According to DFT (LDA), Hf3Mn2In (Cmmm) has a heat of formation of -0.11 eV per atom.
At the PET-MAD-S 1.6 (machine-learned potential) level, Li4Mg3ZnAs4 (P-43m) shows a heat of formation of -0.84 eV per atom.
According to WC, Ti6AlSi (P-6m2) (remark: doubtful: it includes the strain energy of another functional's geometry) has a heat of formation of -0.39 eV per atom.
At the PET-OMat-S (machine-learned potential) level, AgPt5 (C2/m) shows a heat of formation of 0.00 eV per atom.
According to DFT (r2SCAN), WMoRuPt (Ama2) has a heat of formation of -0.01 eV per atom.
At the DFT-PBEsol level, PtNi3Ge2 (P4mm) shows a heat of formation of -0.36 eV per atom.
According to PET-MAD-S 1.6 (machine-learned potential), RaAu2I6 (I4/mmm) has a heat of formation of -0.85 eV per atom.
According to DFT (LDA), Pd3CuSn2 (P4/mmm) has a heat of formation of -0.33 eV per atom.
At the PET-OMAD-S (machine-learned potential) level, Zr3C2 (R3m) shows a heat of formation of -0.77 eV per atom.
According to DFT-PBEsol, YAg2Ga2 (I4/mmm) has a heat of formation of -0.41 eV per atom.
According to DFT-PBEsol, CsLaSeTe (R3m) has a heat of formation of -1.62 eV per atom.
According to hybrid DFT (HSE06), HfTa2AlC4 (Pmmm) (remark: doubtful: it includes the strain energy of another functional's geometry) has a heat of formation of -0.57 eV per atom.
At the DFT-PBEsol level, Be3Zn2S5 (R3m) shows a heat of formation of -0.95 eV per atom.
At the DFT-PBEsol level, PbZn4SeTe4 (R3m) shows a heat of formation of -0.35 eV per atom.
According to DFT (LDA), CuSiAsTe (R3m) has a heat of formation of 0.12 eV per atom.
According to MS1, LaPdIn2Si (Imm2) (remark: doubtful: it includes the strain energy of another functional's geometry) has a heat of formation of -0.56 eV per atom.
At the SCAN level, Ni2PtMn (P4/mmm) (remark: doubtful: it includes the strain energy of another functional's geometry) shows a heat of formation of -0.42 eV per atom.
According to DFT (r2SCAN), BaLaMg2 (P4/mmm) has a heat of formation of -0.03 eV per atom.
According to PET-MAD-S 1.6 (machine-learned potential), VGe (P213) has a heat of formation of -0.27 eV per atom.
At the DFT-PBEsol level, CaAg5 (P6/mmm) shows a heat of formation of -0.16 eV per atom.
According to MS0, SrCuPb (I4_1md) has a heat of formation of -0.35 eV per atom.
At the r2SCAN+D3(BJ) level, W3S5Te (Cm) shows a heat of formation of -0.83 eV per atom.
According to hybrid DFT (HSE06), MoRhP (P-62m) (remark: doubtful: it includes the strain energy of another functional's geometry) has a heat of formation of -0.75 eV per atom.
At the optB88-vdW level, NaAuTe (F-43m) shows a heat of formation of -0.49 eV per atom.
At the MS-PBEl level, PbZnSe2 (R3m) (remark: doubtful: it includes the strain energy of another functional's geometry) shows a heat of formation of -0.46 eV per atom.
At the DFT-PBEsol level, CdCl3 (C2) shows a heat of formation of -0.81 eV per atom.
At the DFT (LDA) level, Ga5As2Sb3 (Imm2) (remark: doubtful: it includes the strain energy of another functional's geometry) shows a heat of formation of -0.18 eV per atom.
According to PET-OMat-S (machine-learned potential), TaIr2 (Cmcm) has a heat of formation of -0.50 eV per atom.
According to TPSS, CaLaZn4 (F-43m) (remark: doubtful: it includes the strain energy of another functional's geometry) has a heat of formation of -0.26 eV per atom.
According to DFT (r2SCAN), Zr3Ir2PdAl3 (P-62m) has a heat of formation of -0.97 eV per atom.
According to r2SCAN+rVV10, In2ZrN2 (R-3m) (remark: doubtful: it includes the strain energy of another functional's geometry) has a heat of formation of -0.76 eV per atom.
According to hybrid DFT (HSE06), SnWO5 (Amm2) has a heat of formation of -1.76 eV per atom.